Calculated properties

formula; space group; case; theory; result
Ca2Rh3As; R-3m; -; HSE06; lowest optical phonon at the zone centre (negative if imaginary) 96.70 cm⁻¹
ZnTl₂; I4/mcm; constrained to the ZnIn₂ lattice; HSE06; lowest optical phonon at the zone centre (negative if imaginary) 42.53 cm⁻¹
Zn₂ScGa₃O₈; R3̄m; -; SevenNet-0 (machine-learned potential); lowest optical phonon at the zone centre (negative if imaginary) 112.3 cm⁻¹
Heusler TaNi₂Al; -; -; HSE06; lowest optical phonon at the zone centre (negative if imaginary) 132.9 cm⁻¹
Al3As2Bi; Imm2; on the lattice of Al3As2Sb; PBEsol; lowest optical phonon at the zone centre (negative if imaginary) 49.13 cm⁻¹
SrNi₂Si₂N; I4/mmm; +1% [100] uniaxial strain; MACE-MPA-0 (machine-learned potential); lowest optical phonon at the zone centre (negative if imaginary) 107.1 cm⁻¹
In₂Al₂PAs₃; P4̄m2; -; PBEsol+D3(BJ)-ATM; lowest optical phonon at the zone centre (negative if imaginary) 53.11 cm⁻¹
Rb₂PdO₂; Cmc2₁; constrained to the K₂PdO₂ lattice; PBEsol; lowest optical phonon at the zone centre (negative if imaginary) 21.18 cm⁻¹
Ba2SrPbPt2O6; Cm; +0.8% biaxial strain in the (010) plane; PBEsol; lowest optical phonon at the zone centre (negative if imaginary) 32.56 cm⁻¹
ZrAg₂; I4/mmm; constrained to the YAg₂ lattice; PBEsol; lowest optical phonon at the zone centre (negative if imaginary) 102.8 cm⁻¹
Fr₂K₃I₂Br₃; C2/m; -; r2SCAN; "lowest optical phonon at the zone centre (negative if imaginary) 23.13 cm⁻¹; mean electronic relative permittivity 2.569; long-wavelength refractive index (mean over directions) 1.603"
Li₅CdCu₄; Cmmm; -; r2SCAN; lowest optical phonon at the zone centre (negative if imaginary) 55.95 cm⁻¹